First-principles data

Calculations on Y2Fe4Si3Ge in Amm2 (+1.2% equibiaxial strain in (001)) with GGA-PBEsol yield a lowest optical phonon at the zone centre (negative if imaginary) of 117.3 cm⁻¹.